Mg₂Ru₂O₇ (I4₁22) | PBEsol+DMFT at 600 K | share of the density of states projected onto magnetic ions at the poorer edge of that gap: 0.00 %
Mg₂Mn₃O₈ (C2/m) | PBEsol+DMFT at 600 K | share of the density of states projected onto magnetic ions at the poorer edge of that gap: 61 %
2H-caesium nickel fluoride | r2SCAN+DMFT at 600 K | share of the density of states projected onto magnetic ions at the poorer edge of that gap: 79 %
Ruddlesden-Popper Sr₃Fe₂O₆ (I4/mmm) | PBEsol+DMFT at 600 K | share of the density of states projected onto magnetic ions at the poorer edge of that gap: 57 %
Co2Mn3O8 (Pmn21) | PBEsol+DMFT at 600 K | share of the density of states projected onto magnetic ions at the poorer edge of that gap: 28 %
Ag5Cr2F12 (P-1), double counting: following, bands: pbesol, kelvin: 600 | PBEsol+DMFT at 600 K | share of the density of states projected onto magnetic ions at the poorer edge of that gap: 0.00 %
ZnNi₉O₁₀ (P1̄) | PBEsol+DMFT at 600 K | share of the density of states projected onto magnetic ions at the poorer edge of that gap: 0.00 %
Sr16Fe16O47 (I4/mmm) | PBEsol+DMFT at 600 K | share of the density of states projected onto magnetic ions at the poorer edge of that gap: 0.00 %
CdVO₃ (Pnma) | PBEsol+DMFT at 600 K | share of the density of states projected onto magnetic ions at the poorer edge of that gap: 80 %
CaRuO4 (P-1), double counting: following, bands: r2scan, kelvin: 600 | r2SCAN+DMFT at 600 K | share of the density of states projected onto magnetic ions at the poorer edge of that gap: 45 %
MgMn₅O₈ (I4̄m2) | PBEsol+DMFT at 600 K | share of the density of states projected onto magnetic ions at the poorer edge of that gap: 62 %
modified spinel dicobalt silicate | PBEsol+DMFT at 600 K | share of the density of states projected onto magnetic ions at the poorer edge of that gap: 89 %